First-principles data

[PBEsol] Zr3N2 [R-3m], -1.2% uniaxial strain along [1-100]: density of states within about 0.2 eV of the Fermi energy = 0.511 states/eV per atom, E_strain = 0.693 meV atom⁻¹, stress along the uniaxial loading direction (positive for tension) = -2.651 GPa
[r²SCAN] Zn2CuSc [Fm-3m, cubic]: volume per atom = 14.9 Å³/atom
[LDA] PbSn4Te5 [I4, tetragonal] (remark: doubtful: the gap is so narrow that the bands may be crossed or inverted): calculated minimum direct band gap = 0.047 eV
[PET-OMat-S+D3(BJ) (machine-learned potential)] Zn5Be3S5Se3 [P3m1, trigonal] (remark: without LO-TO splitting): ω_max(Γ) = 625 cm^-1